First-principles data

Cu_6 cluster on α-cristobalite SiO$_2$(101) with 4.9 single silanols per nm², most favorable adsorption geometry found, cluster unreacted with the surface
functional: HSE06+D3(BJ)//r2SCAN+rVV10
remark: the same calculation in r2SCAN+rVV10 missed its lab check
energy gain per atom on clustering of isolated adatoms (positive if clustering is favorable): 1.55 eV
E$_b$ = (E$_{slab}$ + n E$_{atom}$ − E$_{cluster}$/slab)/n: 1.96 eV
fragmentation energy into adsorbed clusters of 4 and 2 atoms: 1.84 eV

Ti 2-atom cluster supported on TiN(111) with a complete NH layer occupying the next layer of N sites, most stable isomer identified, with any surface reaction
functional: DFT (PBEsol)
remark: the same calculation in r2SCAN+rVV10 missed its lab check; it reacts with the surface, and a lower structure may well be missing; an idealized termination
energy gain per atom on clustering of isolated adatoms (positive if clustering is favorable): 1.04 eV
excess energy per atom relative to the bulk metal: -0.81 eV
E$_b$ = (E$_{slab}$ + n E$_{atom}$ − E$_{cluster}$/slab)/n: 6.63 eV

a 3-atom Ru cluster on bare TiC(100), lowest form found, unreacted with the surface
functional: RPBE
remark: the same calculation in r2SCAN+rVV10 missed its lab check; rests on an intact structure that is metastable against reacting with the surface; a cluster reacted with the surface in this method
energy gain per atom on clustering of isolated adatoms (positive if clustering is favorable): 0.52 eV
excess energy per atom relative to the bulk metal: 1.70 eV
E$_b$ = (E$_{slab}$ + n E$_{atom}$ − E$_{cluster}$/slab)/n: 4.27 eV

Ru_3 cluster on a 1T-HfS$_2$ monolayer, most favorable adsorption geometry found, cluster unreacted with the surface
functional: r2SCAN+rVV10
remark: this method missed its lab check; a much lower form may have been missed; rests on an intact structure that is metastable against reacting with the surface
energy gain per atom on clustering of isolated adatoms (positive if clustering is favorable): 0.14 eV
detachment energy of one atom to an isolated adatom: 1.30 eV
excess energy per atom relative to the bulk metal: 2.00 eV
E$_b$ = (E$_{slab}$ + n E$_{atom}$ − E$_{cluster}$/slab)/n: 4.67 eV

4-atom Au cluster on CH$_3$-terminated Si(111), with one CH$_3$ per top-layer Si atom, most favorable adsorption geometry found, cluster unreacted with the surface
functional: r2SCAN+rVV10
remark: this method missed its lab check; may include a change of the surface itself
energy gain per atom on clustering of isolated adatoms (positive if clustering is favorable): 1.57 eV
detachment energy of one atom to an isolated adatom: 2.56 eV
excess energy per atom relative to the bulk metal: 1.82 eV
E$_b$ = (E$_{slab}$ + n E$_{atom}$ − E$_{cluster}$/slab)/n: 2.00 eV
fragmentation energy into adsorbed clusters of 2 and 2 atoms: 1.37 eV

Ta ad-cluster of 3 atoms on Ru(0001), most favorable adsorption geometry found, cluster unreacted with the surface
functional: r2SCAN+rVV10
remark: this method missed its lab check
energy gain per atom on clustering of isolated adatoms (positive if clustering is favorable): -0.09 eV
detachment energy of one atom to an isolated adatom: -0.05 eV
excess energy per atom relative to the bulk metal: 0.34 eV
E$_b$ = (E$_{slab}$ + n E$_{atom}$ − E$_{cluster}$/slab)/n: 7.96 eV

6-atom iridium nucleus on the graphene surface, most favorable adsorption geometry found, cluster unreacted with the surface
functional: r2SCAN+rVV10
remark: this method missed its lab check
energy gain per atom on clustering of isolated adatoms (positive if clustering is favorable): 3.07 eV
detachment energy of one atom to an isolated adatom: 4.53 eV
excess energy per atom relative to the bulk metal: 3.33 eV
E$_b$ = (E$_{slab}$ + n E$_{atom}$ − E$_{cluster}$/slab)/n: 4.24 eV
fragmentation energy into adsorbed clusters of 4 and 2 atoms: 5.08 eV
fragmentation energy into adsorbed clusters of 3 and 3 atoms: 5.28 eV

AlN(10$\bar{1}$0)-supported Rh_3 cluster (bare support), most favorable adsorption geometry found, cluster unreacted with the surface
functional: r2SCAN+rVV10
remark: this method missed its lab check
energy gain per atom on clustering of isolated adatoms (positive if clustering is favorable): 0.64 eV
detachment energy of one atom to an isolated adatom: 0.92 eV
excess energy per atom relative to the bulk metal: 1.78 eV
E$_b$ = (E$_{slab}$ + n E$_{atom}$ − E$_{cluster}$/slab)/n: 4.01 eV

a 5-atom W cluster on Rh(111), lowest form found, unreacted with the surface
functional: DFT (PBEsol)
remark: the same calculation in r2SCAN+rVV10 missed its lab check; rests on an intact structure that is metastable against reacting with the surface
energy gain per atom on clustering of isolated adatoms (positive if clustering is favorable): 0.43 eV
detachment energy of one atom to an isolated adatom: 0.71 eV
excess energy per atom relative to the bulk metal: 1.45 eV
E$_b$ = (E$_{slab}$ + n E$_{atom}$ − E$_{cluster}$/slab)/n: 7.70 eV
fragmentation energy into adsorbed clusters of 3 and 2 atoms: 1.55 eV

Al ad-cluster of 4 atoms on Pt(111), most favorable adsorption geometry found, cluster unreacted with the surface
functional: RPBE
remark: the same calculation in r2SCAN+rVV10 missed its lab check; a larger cell may hold a lower, longer shape; rests on an intact structure that is metastable against reacting with the surface
energy gain per atom on clustering of isolated adatoms (positive if clustering is favorable): -0.10 eV
detachment energy of one atom to an isolated adatom: -0.17 eV
excess energy per atom relative to the bulk metal: -1.17 eV
E$_b$ = (E$_{slab}$ + n E$_{atom}$ − E$_{cluster}$/slab)/n: 4.33 eV
fragmentation energy into adsorbed clusters of 2 and 2 atoms: -0.17 eV

Co ad-cluster of 5 atoms on Ti(0001), most favorable adsorption geometry found, cluster unreacted with the surface
functional: RPBE
remark: the same calculation in r2SCAN+rVV10 missed its lab check; a larger cell may hold a lower, longer shape; the slab's magnetism may be an artefact; its magnetic state differs between methods
energy gain per atom on clustering of isolated adatoms (positive if clustering is favorable): 0.08 eV
detachment energy of one atom to an isolated adatom: 0.10 eV
excess energy per atom relative to the bulk metal: -0.05 eV
E$_b$ = (E$_{slab}$ + n E$_{atom}$ − E$_{cluster}$/slab)/n: 4.40 eV
fragmentation energy into adsorbed clusters of 3 and 2 atoms: 0.22 eV

InP(110)-supported Mo_3 cluster (bare support), most stable isomer identified, with any surface reaction
functional: rev-vdW-DF2
remark: the same calculation in r2SCAN+rVV10 missed its lab check; may include a change of the surface itself; an atom lies within the surface; it reacts with the surface, and a lower structure may well be missing
energy gain per atom on clustering of isolated adatoms (positive if clustering is favorable): 1.30 eV
excess energy per atom relative to the bulk metal: 1.11 eV
E$_b$ = (E$_{slab}$ + n E$_{atom}$ − E$_{cluster}$/slab)/n: 5.65 eV

Mo_3/θ-TaN(0001) with 1 ML NH occupying the next N sites, most favorable adsorption geometry found, cluster unreacted with the surface
functional: DFT (PBEsol)
remark: the same calculation in r2SCAN+rVV10 missed its lab check; rests on an intact structure that is metastable against reacting with the surface; an idealized termination
energy gain per atom on clustering of isolated adatoms (positive if clustering is favorable): 0.74 eV
detachment energy of one atom to an isolated adatom: 1.75 eV
excess energy per atom relative to the bulk metal: 2.68 eV
E$_b$ = (E$_{slab}$ + n E$_{atom}$ − E$_{cluster}$/slab)/n: 4.44 eV

Co_2 cluster on uncovered β-Si$_3$N$_4$(0001), most favorable adsorption geometry found, cluster unreacted with the surface
functional: DFT (PBEsol)
remark: the same calculation in r2SCAN+rVV10 missed its lab check; the surface is metastable, as it has a lower form
energy gain per atom on clustering of isolated adatoms (positive if clustering is favorable): -0.01 eV
detachment energy of one atom to an isolated adatom: -0.02 eV
excess energy per atom relative to the bulk metal: 0.71 eV
E$_b$ = (E$_{slab}$ + n E$_{atom}$ − E$_{cluster}$/slab)/n: 5.11 eV

W ad-cluster of 6 atoms on Mo(110), most favorable adsorption geometry found, cluster unreacted with the surface
functional: RPBE
remark: the same calculation in r2SCAN+rVV10 missed its lab check
energy gain per atom on clustering of isolated adatoms (positive if clustering is favorable): 0.60 eV
detachment energy of one atom to an isolated adatom: 1.19 eV
excess energy per atom relative to the bulk metal: 0.96 eV
E$_b$ = (E$_{slab}$ + n E$_{atom}$ − E$_{cluster}$/slab)/n: 6.69 eV
fragmentation energy into adsorbed clusters of 4 and 2 atoms: 1.18 eV
fragmentation energy into adsorbed clusters of 3 and 3 atoms: 1.64 eV

a 3-atom Sn cluster on bare tetragonal W2N(001), of the β-Mo2N type, lowest form found, unreacted with the surface
functional: RPBE
remark: the same calculation in r2SCAN+rVV10 missed its lab check; the surface is metastable, as it has a lower form
energy gain per atom on clustering of isolated adatoms (positive if clustering is favorable): -0.27 eV
detachment energy of one atom to an isolated adatom: 0.09 eV
E$_b$ = (E$_{slab}$ + n E$_{atom}$ − E$_{cluster}$/slab)/n: 3.65 eV

Ni_2 on single-layer MoS$_2$, most favorable adsorption geometry found, cluster unreacted with the surface
functional: DFT (PBEsol)
remark: the same calculation in r2SCAN+rVV10 missed its lab check
energy gain per atom on clustering of isolated adatoms (positive if clustering is favorable): 0.04 eV
detachment energy of one atom to an isolated adatom: 0.08 eV
excess energy per atom relative to the bulk metal: 1.38 eV
E$_b$ = (E$_{slab}$ + n E$_{atom}$ − E$_{cluster}$/slab)/n: 4.08 eV

Ti_6 on clean α-Al$_2$O$_3$(0001), most favorable adsorption geometry found, cluster unreacted with the surface
functional: DFT (PBEsol)
remark: the same calculation in r2SCAN+rVV10 missed its lab check
energy gain per atom on clustering of isolated adatoms (positive if clustering is favorable): 1.14 eV
detachment energy of one atom to an isolated adatom: 1.96 eV
excess energy per atom relative to the bulk metal: 1.07 eV
E$_b$ = (E$_{slab}$ + n E$_{atom}$ − E$_{cluster}$/slab)/n: 4.76 eV
fragmentation energy into adsorbed clusters of 4 and 2 atoms: 1.58 eV
fragmentation energy into adsorbed clusters of 3 and 3 atoms: 1.81 eV

GaAs(110)-supported Rh_2 cluster (bare support), most stable isomer identified, with any surface reaction
functional: HSE06+D3(BJ)//r2SCAN+rVV10
remark: the same calculation in r2SCAN+rVV10 missed its lab check; an atom lies within the surface; it reacts with the surface, and a lower structure may well be missing
energy gain per atom on clustering of isolated adatoms (positive if clustering is favorable): 0.09 eV
E$_b$ = (E$_{slab}$ + n E$_{atom}$ − E$_{cluster}$/slab)/n: 4.27 eV

a 2-atom Au cluster on bare MgO(100), lowest form found, unreacted with the surface
functional: r2SCAN+rVV10
remark: this method missed its lab check
energy gain per atom on clustering of isolated adatoms (positive if clustering is favorable): 0.88 eV
detachment energy of one atom to an isolated adatom: 1.75 eV
excess energy per atom relative to the bulk metal: 1.60 eV
E$_b$ = (E$_{slab}$ + n E$_{atom}$ − E$_{cluster}$/slab)/n: 2.22 eV

Sb ad-cluster of 4 atoms on Cu(111), most favorable adsorption geometry found, cluster unreacted with the surface
functional: r2SCAN+rVV10
remark: this method missed its lab check
energy gain per atom on clustering of isolated adatoms (positive if clustering is favorable): 0.28 eV
detachment energy of one atom to an isolated adatom: 0.38 eV
E$_b$ = (E$_{slab}$ + n E$_{atom}$ − E$_{cluster}$/slab)/n: 3.59 eV
fragmentation energy into adsorbed clusters of 2 and 2 atoms: 0.53 eV

Mn_4 on single-layer WS$_2$, most favorable adsorption geometry found, cluster unreacted with the surface
functional: r2SCAN+rVV10
remark: this method missed its lab check
energy gain per atom on clustering of isolated adatoms (positive if clustering is favorable): 0.92 eV
detachment energy of one atom to an isolated adatom: 1.43 eV
E$_b$ = (E$_{slab}$ + n E$_{atom}$ − E$_{cluster}$/slab)/n: 1.57 eV

Ni ad-cluster of 2 atoms on W(110), most favorable adsorption geometry found, cluster unreacted with the surface
functional: r2SCAN+rVV10
remark: this method missed its lab check
energy gain per atom on clustering of isolated adatoms (positive if clustering is favorable): 0.13 eV
detachment energy of one atom to an isolated adatom: 0.25 eV
excess energy per atom relative to the bulk metal: 0.00 eV
E$_b$ = (E$_{slab}$ + n E$_{atom}$ − E$_{cluster}$/slab)/n: 4.85 eV

3-atom Pd cluster on bare NiSi(010), in the setting Pnma, whose b is the shortest axis, most stable isomer identified, with any surface reaction
functional: r2SCAN+rVV10
remark: this method missed its lab check; may include a change of the surface itself; it reacts with the surface, and a lower structure may well be missing; the thin slab distorts; the surface is metastable, as it has a lower form
energy gain per atom on clustering of isolated adatoms (positive if clustering is favorable): 0.11 eV
E$_b$ = (E$_{slab}$ + n E$_{atom}$ − E$_{cluster}$/slab)/n: 5.45 eV